{"compound": "HfSiO4(0 1 0) slab", "space_group": "Cmmm, orthorhombic", "system": "thickness t = 12.9 Å", "method": "r2SCAN meta-GGA", "calculated smallest direct gap [eV]": 2.177}
{"compound": "Si2AsP", "system": "nanosheet", "method": "GGA-PBE", "remark": "doubtful", "ionization energy [eV]": 5.64}
{"compound": "2H-WSSe", "method": "r2SCAN+rVV10", "remark": "doubtful: it includes the strain energy of another functional's geometry", "energy of formation [eV/atom]": -0.78}
{"compound": "HfNi2Si2", "space_group": "I4/mmm", "system": "(100) surface, 5.6 Å film", "method": "GGA-PBEsol", "surface energy [J/m2]": 2.51}
{"compound": "Zr3TeS2", "space_group": "R32, rhombohedral", "method": "r2SCAN meta-GGA", "shear modulus (Hill average) [GPa]": 71.11, "Young's modulus (Hill average) [GPa]": 178.5, "highest zone-centre vibration of the computed cell [cm⁻¹]": 289.2, "energy of mixing from ZrTe and ZrS in the P-6m2 structure [meV/atom]": 133.1}
{"compound": "Al2Pd3", "space_group": "I4/mmm, tetragonal", "system": "V_Al⁰, 25-atom host supercell", "method": "GGA-PBEsol", "density of states within about 0.4 eV of the Fermi level [states/eV per atom]": 0.369}
{"compound": "β-LiAl(1 1 0) slab", "space_group": "Fd-3m, cubic", "system": "thickness t = 6.7 Å", "method": "GGA-PBE", "surface energy [J/m2]": 0.73}
{"compound": "MoOSe(0 0 1) slab", "space_group": "P213, cubic", "system": "thickness t = 5.6 Å", "method": "r2SCAN meta-GGA", "remark": "doubtful: the cells may differ in a second way, such as a distortion that only some of them made, so their differences needn't come from the stated change", "ionization energy [eV]": 4.89}
{"compound": "CuAl3", "space_group": "C2/m, monoclinic", "system": "Ge_Al (next to 9 Al and 3 Cu), on 1 of 27 sublattice sites", "method": "GGA-PBE", "density of states within about 0.4 eV of the Fermi level [states/eV per atom]": 0.346}
{"compound": "GaAl4P3Sb2", "space_group": "R3m", "method": "GGA-PBEsol", "lattice constant a [Å]": 4.055, "lattice constant c [Å]": 49.93, "density [g/cm³]": 3.602, "mean distance to the nearest neighbour [Å]": 2.438, "shortest distance between two atoms [Å]": 2.366}
{"compound": "δ-WN", "space_group": "P-6m2", "system": "(11-20) surface, 10.0 Å film", "method": "GGA-PBEsol", "remark": "doubtful: it includes the strain energy of another functional's geometry", "surface energy [J/m2]": 2.06}
{"compound": "Rb2PtC2", "space_group": "P-3m1", "system": "Ga substituting for C, 1 in 12", "method": "GGA-PBE", "remark": "doubtful", "calculated widest gap near the Fermi level [eV]": 0.497}